We ran RPBE ΔSCF on r²SCAN+rVV10 geometries on a surface Mo atom (bonded to H and 10 Mo, and to C and Hf of the adsorbate; 0.1 Å above the adsorbate-free surface's top heavy atom; one of 2 alike) beside reacted HfCp2Me2 (split into C11H13Hf (on Mo) and CH3 (on Mo)) on clean Mo(110) surface (coverage 0.89 per nm²) (remark: its lab check passed, but had no case like this; other products may be lower) and found that its Fermi-referenced Mo 3d5/2 XPS binding energy calibrated to a single measured peak is 227.71 eV and its XPS chemical shift of Mo 3d5/2 from the substrate component is -0.19 eV.